When Cs₃Cu₂O₄ (Cmcm, No. 63) is calculated with DFT-r2SCAN, the heat of formation is -1.2 eV per atom.
When Ca₃PdAs₂ (Pnma, No. 62) is calculated with DFT-r2SCAN, the occupation n_4d per Pd atom is 9.6, the occupied Pd 4d band center relative to the valence band maximum is -3.09 eV, the occupation n_4s per As atom is 1.8, the occupied As 4s band center relative to the valence band maximum is -10.62 eV, the occupation n_4p per As atom is 4.7 and the occupied As 4p band center relative to the valence band maximum is -2.43 eV.
We ran r2SCAN+U on DyCu(TeO3)2Cl (P21/c) and found that its average on-site plus induced spin moment μs per Cu is 1 μB.
We ran DFT-r2SCAN on V₄MoFe₃ (Pmmm, No. 47) and found that its second-order elastic constant C11 is 285 GPa, its second-order elastic constant C12 is 72.8 GPa, its second-order elastic constant C13 is 76.5 GPa, its second-order elastic constant C22 is 252 GPa, its second-order elastic constant C23 is 73.7 GPa and its second-order elastic constant C33 is 237 GPa.
We ran DFT-r2SCAN on Mg9InSn2 (P4/mmm) and found that its real part ε1 of the complex permittivity for 633 nm light is -24 and its ε2 at 633 nm is 40.
When CsAg2BiCl6 (R3) is calculated with r2SCAN+rVV10, the conduction-band effective mass is 1.20 m₀.
When NaScPo₂ (R3̄m, No. 166) is calculated with r2SCAN+rVV10, the magnitude of the Sc quadrupole coupling constant is 2.19 MHz, the highest nuclear quadrupole resonance frequency of scandium is 0.469 MHz, the electric field gradient (EFG) Vzz at polonium nuclei is -0.94 ×10²¹ V/m² and the quadrupole asymmetry parameter for polonium is 0.00.
When LaMgPd4Sb2 (R-3m) is calculated with DFT-r2SCAN, the ρλ along the worst axis is 53.7 ×10⁻¹⁶ Ω m².
When C₆H₁₂O₆ (P2₁, No. 4) is calculated with r2SCAN+rVV10, the electron DOS effective mass is 3.3 m₀, the effective density of states in the conduction band at 300 K is 1.5e+20 per cm³, the splitting between the lowest and second-lowest conduction bands is 0.00 eV, the hole effective mass mp* is 6.0 m₀, the DOS effective mass m*_DOS (holes) is 7.0 m₀ and the effective density of states in the valence band at 300 K is 4.7e+20 per cm³.
We ran DFT-HSE06 on Cs₄IrH₆ (R3̄c, No. 167) and found that its calculated bandgap is 0.0 eV.
We ran r2SCAN+rVV10 on Ba2RhSbN (P4/mmm) and found that its reflectance at 450 nm is 35 %, its reflectance at 550 nm is 44 %, its reflectance at 633 nm is 46 % and its reflectance at 650 nm is 46 %.
We ran DFT-r2SCAN on MnCu₆Sn (Amm2, No. 38) and found that its dNN(Cu–Cu) is 2.49 angstrom, its Cu–Sn nearest-neighbor distance is 2.59 angstrom and its Mn–Cu nearest-neighbor distance is 2.61 angstrom.
When Ta3SeI7 (P63mc) is calculated with r2SCAN+rVV10, the bulk/shear modulus ratio is 1.61, the compressional wave velocity is 2.80 km s⁻¹, the transverse elastic wave velocity vt is 1.63 km s⁻¹, the vm is 1.81 km s⁻¹, the θD is 172 K and the minimal lattice thermal conductivity (k_min) is 0.34 W/m·K.
When Cs₃MnBr₅ (I4/mcm, No. 140) is calculated with r2SCAN+U+rVV10, the magnetic moment at the Mn site is 4.40 μB.
When YZrCo2Zn (Imm2) is calculated with DFT-r2SCAN, the heat of formation is -0.2 eV per atom.
When the 121Sb Mössbauer spectrum of SbP₄O₁₂ (C2/c, No. 15) is calculated with DFT-r2SCAN, the δ(Sb) relative to InSb is -3.60 mm/s, the Mössbauer quadrupole coupling of antimony is 4.79 mm/s, the electric field gradient (EFG) Vzz at antimony nuclei is -10.9 ×10²¹ V/m² and the quadrupole asymmetry parameter for antimony is 0.49.
When Ba6RhPdAu (P-31c) is calculated with DFT-r2SCAN, the heat of formation is -0.4 eV per atom.
When Ta₅As₄ (I4/m, No. 87) is calculated with DFT-r2SCAN, the occupation n_5d per Ta atom is 4.1, the barycentre of the filled part of the Ta 5d band referenced to the Fermi energy is -2.61 eV, the occupation n_4s per As atom is 1.6, the barycentre of the filled part of the As 4s band referenced to the Fermi energy is -11.50 eV, the occupation n_4p per As atom is 3.5 and the barycentre of the filled part of the As 4p band referenced to the Fermi energy is -3.78 eV.
When RbSbO(OH)₄ (P1̄, No. 2) is calculated with r2SCAN shifted to the HSE06 gap, the principal refractive index at 589 nm (axis close to the bc-plane normal) is 1.62, the principal refractive index at 589 nm (8° from b) is 1.63 and the n at 589 nm along the indicatrix axis 5° from the crystallographic c axis is 1.64.
When La₆BiP₂S₃ (C2/m, No. 12) is calculated with r2SCAN+rVV10, the avg. Bader vol. (La) is 23.0 Å3, the avg. Bader vol. (Bi) is 40.8 Å3, the avg. Bader vol. (P) is 32.7 Å3 and the avg. Bader vol. (S) is 29.9 Å3.
When NaAlSiS₄ (Cmcm, No. 63) is calculated with DFT-r2SCAN, the E_hull is 44 meV atom⁻¹, the cohesive energy per atom is 4.15 eV per atom and the volumetric mass density is 2.21 g/cm³.
When La3Rh2Ge3 (Cmcm) is calculated with DFT-r2SCAN, the absorptive part of the interband relative permittivity at 0.5 eV is 62, the absorptive part of the interband relative permittivity at 0.75 eV is 42, the absorptive part of the interband relative permittivity at 1 eV is 33, the absorptive part of the interband relative permittivity at 1.25 eV is 21, the absorptive part of the interband relative permittivity at 1.5 eV is 17 and the absorptive part of the interband relative permittivity at 2 eV is 16.
When Y3Sc (Pmm2) is calculated with DFT-r2SCAN, the real part ε1 of the complex permittivity for 633 nm light is -0.19 and the ε2 at 633 nm is 20.
When Mn₂C (Pbcn, No. 60) is calculated with DFT-r2SCAN, the heat of formation is -0.1 eV per atom.
When Ag₂ZnIn (P4/mmm, No. 123) is calculated with DFT-r2SCAN, the electric field gradient (EFG) Vzz at indium nuclei is -3.02 ×10²¹ V/m², the quadrupole asymmetry parameter for indium is 0.00, the magnitude of the In quadrupole coupling constant is 56.4 MHz and the highest nuclear quadrupole resonance frequency of indium is 9.41 MHz.
When ScFe4Zn (F-43m) is calculated with r2SCAN+SOC, the orbital moment μL of Sc for spins parallel to the a axis is -0.004 μB and the orbital moment μL of Fe for spins parallel to the a axis is 0.036 μB.
When CsGdS₂ (R3̄m, No. 166) is calculated with r2SCAN+rVV10, the avg. Bader vol. (Cs) is 35.4 Å3, the avg. Bader vol. (Gd) is 17.0 Å3 and the avg. Bader vol. (S) is 32.4 Å3.
We ran r2SCAN shifted to the HSE06 gap on Cu₃TaSe₂S₂ (Cmm2, No. 35) and found that its long-wavelength limit of the optical refractive index n∞ is 2.55, its ion-clamped dielectric constant is 6.49, its refractive index n (λ = 589 nm) is 2.74, its long-wavelength Δn is 0.048, its double refraction for 589 nm light is 0.061 and its constringence is 9.7.
When LiBa3RuO6 (R-3c) is calculated with DFT-r2SCAN, the E_hull is 0.0 meV atom⁻¹, the cohesive energy per atom is 5.20 eV per atom and the volumetric mass density is 6.00 g/cm³.
When BiHgN (P1̄, No. 2) is calculated with r2SCAN+rVV10, the occupation n_6s per Bi atom is 1.9, the barycentre of the filled part of the Bi 6s band referenced to the Fermi energy is -11.08 eV, the occupation n_6p per Bi atom is 3.3, the barycentre of the filled part of the Bi 6p band referenced to the Fermi energy is -2.66 eV, the occupation n_5d per Hg atom is 10 and the barycentre of the filled part of the Hg 5d band referenced to the Fermi energy is -7.26 eV.
We ran DFT-r2SCAN on ZnIn₂Ga₈ (P4/mmm, No. 123) and found that its occupation n_3d per Zn atom is 9.9, its barycentre of the filled part of the Zn 3d band referenced to the Fermi energy is -7.99 eV, its occupation n_5s per In atom is 1.2, its barycentre of the filled part of the In 5s band referenced to the Fermi energy is -4.54 eV, its occupation n_5p per In atom is 1.6 and its barycentre of the filled part of the In 5p band referenced to the Fermi energy is -3.86 eV.
When melilite-type Ba₂FeGe₂O₇ is calculated with r2SCAN+U, the net magnetization is 0.0 μ_B/atom.